| compound | functional | remark | result |
|---|---|---|---|
| vertical ZrSe$_{2}$/MoSeTe heterostructure of monolayers | r2SCAN+rVV10 with HSE06 band edges | unreliable, as it has next to no gap | conduction band step from MoSeTe to ZrSe$_{2}$ -1.313 eV |
| vertical Mo$_{0.25}$W$_{0.75}$Te$_{2}$/BiOBr heterostructure of monolayers | r2SCAN+rVV10 with HSE06 band edges | unreliable, as it has next to no gap | conduction band step from BiOBr to Mo$_{0.25}$W$_{0.75}$Te$_{2}$ 1.249 eV |
| SnSb2Te4 on PtTe2 | r2SCAN+rVV10 with HSE06 band edges | - | conduction band step from PtTe$_{2}$ to SnSb$_{2}$Te$_{4}$ -0.466 eV |
| vertical Mo$_{0.25}$W$_{0.75}$Te$_{2}$/MoSTe heterostructure of monolayers | r2SCAN+rVV10 with HSE06 band edges | - | conduction band step from MoSTe to Mo$_{0.25}$W$_{0.75}$Te$_{2}$ -0.319 eV |
| vertical PtSeTe/WSe$_{2}$ heterostructure of monolayers | r2SCAN+rVV10 with HSE06 band edges | - | conduction band step from WSe$_{2}$ to PtSeTe -0.197 eV |
| ZrSSe on Mo0.25W0.75Se2 | r2SCAN+rVV10 with HSE06 band edges | - | conduction band step from Mo$_{0.25}$W$_{0.75}$Se$_{2}$ to ZrSSe -1.291 eV |
| vertical MoSeS/Mo$_{0.5}$W$_{0.5}$S$_{2}$ heterostructure of monolayers | r2SCAN+rVV10 with HSE06 band edges | - | conduction band step from Mo$_{0.5}$W$_{0.5}$S$_{2}$ to MoSeS -0.345 eV |
| vertical ZrSe$_{2}$/PtSe$_{2}$ heterostructure of monolayers | r2SCAN+rVV10 with HSE06 band edges | - | conduction band step from PtSe$_{2}$ to ZrSe$_{2}$ -0.755 eV |
| PtTeS on TeO2 | r2SCAN+rVV10 with HSE06 band edges | - | conduction band step from TeO$_{2}$ to PtTeS -2.216 eV |
| WSeTe on HfSe2 | r2SCAN+rVV10 with HSE06 band edges | unreliable, as it has next to no gap | conduction band step from HfSe$_{2}$ to WSeTe 1.385 eV |
| PtSeS on HfSeS | r2SCAN+rVV10 with HSE06 band edges | - | conduction band step from HfSeS to PtSeS 0.129 eV |
| MgPSe3 on MoSi2N4 | r2SCAN+rVV10 with HSE06 band edges | - | conduction band step from MoSi$_{2}$N$_{4}$ to MgPSe$_{3}$ 0.047 eV |
| vertical antimonene/ZrNBr heterostructure of monolayers | r2SCAN+rVV10 with HSE06 band edges | - | conduction band step from ZrNBr to antimonene 1.067 eV |
| WSSe on HfSe2 | r2SCAN+rVV10 with HSE06 band edges | - | conduction band step from HfSe$_{2}$ to WSSe 1.397 eV |
| vertical ZrS$_{3}$/GeH heterostructure of monolayers | r2SCAN+rVV10 with HSE06 band edges | unreliable, as it has next to no gap | conduction band step from GeH to ZrS$_{3}$ -1.417 eV |
| vertical WTeSe/PtTe$_{2}$ heterostructure of monolayers | r2SCAN+rVV10 with HSE06 band edges | - | conduction band step from PtTe$_{2}$ to WTeSe 0.050 eV |
| vertical SnSe$_{2}$/In2Se3-oct heterostructure of monolayers | r2SCAN+rVV10 with HSE06 band edges | - | conduction band step from In$_{2}$Se$_{3}$-oct to SnSe$_{2}$ 0.321 eV |
| vertical ZrNCl/HfSeS heterostructure of monolayers | r2SCAN+rVV10 with HSE06 band edges | - | conduction band step from HfSeS to ZrNCl 0.223 eV |
| vertical ZrS$_{3}$/HfNBr heterostructure of monolayers | r2SCAN+rVV10 with HSE06 band edges | - | conduction band step from HfNBr to ZrS$_{3}$ -0.593 eV |
| vertical GaSe/WTe$_{2}$ heterostructure of monolayers | r2SCAN+rVV10 with HSE06 band edges | - | conduction band step from WTe$_{2}$ to GaSe 0.231 eV |
| Mo0.25W0.75Se2 on PtSeS | r2SCAN+rVV10 with HSE06 band edges | - | conduction band step from PtSeS to Mo$_{0.25}$W$_{0.75}$Se$_{2}$ 0.905 eV |
| vertical MoSeTe/WSeS heterostructure of monolayers | r2SCAN+rVV10 with HSE06 band edges | - | conduction band step from WSeS to MoSeTe 0.533 eV |
| vertical PtTeS/GaS heterostructure of monolayers | r2SCAN+rVV10 with HSE06 band edges | - | conduction band step from GaS to PtTeS -1.670 eV |
| vertical MoSeTe/ZrSeS heterostructure of monolayers | r2SCAN+rVV10 with HSE06 band edges | unreliable, as it has next to no gap | conduction band step from ZrSeS to MoSeTe 1.319 eV |
| vertical SnS$_{2}$/HfNCl heterostructure of monolayers | r2SCAN+rVV10 with HSE06 band edges | - | conduction band step from HfNCl to SnS$_{2}$ -0.830 eV |
| vertical HfSeS/PdSe$_{2}$ heterostructure of monolayers | r2SCAN+rVV10 with HSE06 band edges | - | conduction band step from PdSe$_{2}$ to HfSeS -0.974 eV |
| vertical MoSe$_{2}$/PtSe$_{2}$ heterostructure of monolayers | r2SCAN+rVV10 with HSE06 band edges | - | conduction band step from PtSe$_{2}$ to MoSe$_{2}$ 0.248 eV |
| SbI3 on phosphorene | r2SCAN+rVV10 with HSE06 band edges | - | conduction band step from phosphorene to SbI$_{3}$ -0.188 eV |
| vertical Mo$_{0.25}$W$_{0.75}$Te$_{2}$/PtTeSe heterostructure of monolayers | r2SCAN+rVV10 with HSE06 band edges | - | conduction band step from PtTeSe to Mo$_{0.25}$W$_{0.75}$Te$_{2}$ 0.656 eV |
| PtTe2 on PtTeSe | r2SCAN+rVV10 with HSE06 band edges | unreliable, as it has next to no gap | conduction band step from PtTeSe to PtTe$_{2}$ 0.317 eV |
| vertical GaTe/BiOBr heterostructure of monolayers | r2SCAN+rVV10 with HSE06 band edges | - | conduction band step from BiOBr to GaTe 1.311 eV |
| vertical GaSe/Sb$_{2}$Te$_{3}$ heterostructure of monolayers | r2SCAN+rVV10 with HSE06 band edges | - | conduction band step from Sb$_{2}$Te$_{3}$ to GaSe 1.082 eV |